Calculations on WAs [I41md] with SCAN yield a mean density of states in a window of roughly ±0.2 eV centred on EF of 0.550 states/eV per atom and a Fermi velocity averaged over the Fermi surface of 4.586 10⁵ m/s.
With LDA, we obtain for VCrO₃ [R3c] (applied [11̄00]–[112̄0] shear of +3%) a mean density of states in a window of roughly ±0.2 eV centred on EF of 0.507 states/eV per atom, a spin polarization P close to the Fermi level of -99.99 % and a largest atomic spin magnetic moment of 2.248 Bohr magnetons.
With GGA-PBE, we obtain for BiGa [Pm3̄m] a mean density of states in a window of roughly ±0.2 eV centred on EF of 0.584 states/eV per atom.
Calculations on Ni₃Pd₂CoFe₂ [C2/m] (-0.8% (010) biaxial strain) with GGA-PBEsol yield a mean density of states in a window of roughly ±0.2 eV centred on EF of 0.739 states/eV per atom, a spin polarization P close to the Fermi level of -62.70 %, a largest atomic spin magnetic moment of 2.927 Bohr magnetons and a total energy per atom referenced to zero strain of 2.331 meV/atom.
With GGA-PBE, we obtain for Cd4Te3Se [Pm-3m] a mean density of states in a window of roughly ±0.2 eV centred on EF of 0.392 states/eV per atom.
With GGA-PBE, we obtain for PdPb2 [I4/mcm] (-1% biaxial strain in the (001) plane) a mean density of states in a window of roughly ±0.2 eV centred on EF of 0.518 states/eV per atom, a total energy per atom referenced to zero strain of 1.773 meV/atom and a half-trace of the in-plane stress tensor (compression negative) of -1.077 GPa.
Calculations on NbZrPb₂O₆ [P4mm] with r²SCAN+rVV10 yield a mean density of states in a window of roughly ±0.2 eV centred on EF of 0.257 states/eV per atom.
Calculations on WC [P6₃mc] (-1% (0001) biaxial strain) with AM05 yield a mean density of states in a window of roughly ±0.2 eV centred on EF of 0.429 states/eV per atom.